Simulation summary

compound	space group	case	functional	remark	specific surface energy [J/m²]
CaSn2	R-3m	(11-20) surface, 11.1 Å film	SevenNet-0 (machine-learned potential)	-	0.50
NbTiSi4(110) surface	F222	thickness t = 4.1 Å	PET-MAD-S 1.6 (machine-learned potential)	-	2.02
Sn3CdSe4(110) surface	P4/mmm	thickness t = 8.8 Å	BLYP	doubtful: it includes the strain energy of another functional's geometry	0.14
In3AuCo(11-20) surface	P3m1	thickness t = 4.5 Å	optB88-vdW	doubtful: it includes the strain energy of another functional's geometry	0.85